DFT results

P_O in BaCu2O2 (I41/amd) (substituted fraction x = 1/12) was studied in GGA-PBEsol (remark: doubtful: it relaxed to a cell whose proportions differ from the given one's by over 8%), where its net spin magnetisation per cell equals 1 μB and its largest local magnetic moment (spin contribution) equals 0.180 μB.
Within r²SCAN, a neutral Cr-on-Ti antisite in Cr2TiHf2N5 (R-3m) (40-atom cell) (remark: doubtful) is found to have a net spin magnetisation per cell of 22.29 μB.
A neutral Ge interstitial in Sn3GeO8 (Cm) (36-atom cell) was studied in GGA-PBEsol (remark: doubtful: a label or description may not fit the structure that was computed), where its net spin magnetisation per cell equals 0.234 μB and its largest local magnetic moment (spin contribution) equals 0.040 μB.
Within HSE, Lu_Ba in orthorhombic barium metatitanate (Lu doping level: 25%) (remark: doubtful) is found to have a net spin magnetisation per cell of 0.250 μB and a largest local magnetic moment (spin contribution) of 0.073 μB.
Within r²SCAN, Ba substituting for La in NaLaC2O6 (Pmc21) (1 in 4) is found to have a net spin magnetisation per cell of 1 μB and a largest local magnetic moment (spin contribution) of 0.111 μB.
Within HISS, Sb_Sn in a sheet of HfPtSe6Sn (substituted fraction x = 1/4) is found to have a net spin magnetisation per cell of 1 μB and a largest local magnetic moment (spin contribution) of 0.118 μB.
Within GGA-PBEsol, Y_Zr in O8P2SrZr (P-1) (substituted fraction x = 1/4) is found to have a net spin magnetisation per cell of 0.994 μB and a largest local magnetic moment (spin contribution) of 0.124 μB.
Al_Sn in BiRbSn (P63mc) (substituted fraction x = 1/8) was studied in r²SCAN (remark: doubtful: the moment doesn't fit the electron count, so bands are partly filled on this k-mesh), where its net spin magnetisation per cell equals 0.778 μB and its largest local magnetic moment (spin contribution) equals 0.187 μB.
Ba_Sr in O5SrTiV (C2/c) (substituted fraction x = 1/4) was studied in r²SCAN+D3(BJ)-ATM, where its net spin magnetisation per cell equals 4 μB.
Within r²SCAN+D3(BJ)-ATM, V_Li^{0} in lithium tetraiodogallate (I-4) (calculated in a cell of 48 atoms) is found to have a net spin magnetisation per cell of 1 μB and a largest local magnetic moment (spin contribution) of 0.103 μB.
Within rVV10, V_I^{0} (next to 1 Cl and 1 I) in iodine(I) chloride (Cm) (calculated in a cell of 32 atoms) is found to have a net spin magnetisation per cell of 0.956 μB and a largest local magnetic moment (spin contribution) of 0.103 μB.
V_As^{0} (site 2 of 3) in Al6As7Ga (R3) (calculated in a cell of 56 atoms) was studied in r²SCAN+rVV10, where its net spin magnetisation per cell equals 1 μB and its largest local magnetic moment (spin contribution) equals 0.212 μB.
Sr substituting for La in LaGe2TaO8 (I-4) (1 in 4) was studied in r²SCAN+D3(BJ) (remark: doubtful: the moment doesn't fit the electron count, so bands are partly filled on this k-mesh), where its net spin magnetisation per cell equals 0.554 μB and its largest local magnetic moment (spin contribution) equals 0.027 μB.
Sb substituting for Te in InGaSTe (P-6m2) (1 in 8) was studied in r²SCAN+D3(BJ) (remark: doubtful: the moment doesn't fit the electron count, so bands are partly filled on this k-mesh), where its net spin magnetisation per cell equals 0.667 μB and its largest local magnetic moment (spin contribution) equals 0.212 μB.
Within AM05, V_Cd^{0} (next to 4 Te) in ordered Mg0.2Cd0.8Se0.4Te0.6 (Cm) (calculated in a cell of 30 atoms) (remark: doubtful) is found to have a net spin magnetisation per cell of 0.309 μB and a largest local magnetic moment (spin contribution) of 0.040 μB.
Ir_Co in CoNiTiZn (F-43m) (substituted fraction x = 1/8) was studied in r²SCAN (remark: doubtful), where its net spin magnetisation per cell equals 8.196 μB and its largest local magnetic moment (spin contribution) equals 1.398 μB.
Within GGA-PBEsol, Co substituting for Si (site 3 of 4) in GeSi7 (P-4m2) (1 in 28) (remark: doubtful: the moment doesn't fit the electron count, so bands are partly filled on this k-mesh) is found to have a net spin magnetisation per cell of 0.781 μB and a largest local magnetic moment (spin contribution) of 0.383 μB.
Within Hartree-Fock, Bi_Cu in CuO7Si2Sr2 (P-421m) (substituted fraction x = 1/4) is found to have a net spin magnetisation per cell of 2 μB and a largest local magnetic moment (spin contribution) of 0.939 μB.
Al_Fe in Cl4FePd (I-4) (substituted fraction x = 1/4) was studied in r²SCAN+rVV10, where its net spin magnetisation per cell equals 11 μB and its largest local magnetic moment (spin contribution) equals 3.702 μB.
Within r²SCAN+D3(BJ), Rh_Te in InSiTe3 (P-31m) (substituted fraction x = 1/18) is found to have a net spin magnetisation per cell of 1 μB and a largest local magnetic moment (spin contribution) of 0.535 μB.
V_In^{0} (site 5 of 6) in ordered In0.75Ga0.25Se0.5S0.5 (P3m1) (calculated in a cell of 48 atoms) was studied in rVV10 (remark: doubtful), where its net spin magnetisation per cell equals 0.333 μB and its largest local magnetic moment (spin contribution) equals 0.031 μB.
Mn_Cu in copper indium ditelluride (I-42d) (substituted fraction x = 1/10) was studied in GGA-PBEsol (remark: doubtful: the moment doesn't fit the electron count, so bands are partly filled on this k-mesh), where its net spin magnetisation per cell equals 4.558 μB and its largest local magnetic moment (spin contribution) equals 4.093 μB.
Within HSE, Ru_Y in rock salt yttrium(III) nitride (Fm-3m) (Ru doping level: 25%) is found to have a net spin magnetisation per cell of 1 μB and a largest local magnetic moment (spin contribution) of 0.772 μB.
Within rVV10, Fe substituting for Ga in beta-GaS (P63/mmc) (1 in 16) is found to have a net spin magnetisation per cell of 3.062 μB and a largest local magnetic moment (spin contribution) of 2.721 μB.
Within HSE, V_N^{0} (next to 1 Cr, 4 Nb and 1 Ti) in Cr2N5NbTi2 (I4mm) (calculated in a cell of 50 atoms) (remark: not the ground state; doubtful) is found to have a net spin magnetisation per cell of 26.25 μB.
Pb_Bi in Bi2S4Sr (R-3m) (substituted fraction x = 1/8) was studied in r²SCAN+D3(BJ), where its net spin magnetisation per cell equals 1 μB and its largest local magnetic moment (spin contribution) equals 0.185 μB.
Mo_Sr in tetragonal strontium titanium trioxide (I4/mcm) (substituted fraction x = 1/8) was studied in r²SCAN+rVV10 (remark: doubtful: the moment doesn't fit the electron count, so bands are partly filled on this k-mesh), where its net spin magnetisation per cell equals 3.806 μB and its largest local magnetic moment (spin contribution) equals 2.035 μB.
Cu substituting for Zn in Ag2ZnSiO4 (Pc) (1 in 4) was studied in r²SCAN, where its net spin magnetisation per cell equals 1 μB and its largest local magnetic moment (spin contribution) equals 0.650 μB.
H_i^{0} in AgF6KZr (P312) (calculated in a cell of 27 atoms) was studied in GGA-PBEsol, where its net spin magnetisation per cell equals 1 μB and its largest local magnetic moment (spin contribution) equals 0.158 μB.
F_i^{0} in CeO6Ti2 (P-31m) (calculated in a cell of 27 atoms) was studied in GGA-PBEsol, where its net spin magnetisation per cell equals 1 μB and its largest local magnetic moment (spin contribution) equals 0.431 μB.
Within r²SCAN, V_Cd^{0} (site 2 of 5) in ordered Cd0.875Hg0.125S0.875Se0.125 (Cm) (calculated in a cell of 32 atoms) (remark: doubtful: the moment doesn't fit the electron count, so bands are partly filled on this k-mesh) is found to have a net spin magnetisation per cell of 1.452 μB and a largest local magnetic moment (spin contribution) of 0.300 μB.
P_O (next to 1 Te) in gamma-tellurium(IV) oxide (P212121) (substituted fraction x = 1/16) was studied in WC, where its net spin magnetisation per cell equals 1 μB and its largest local magnetic moment (spin contribution) equals 0.306 μB.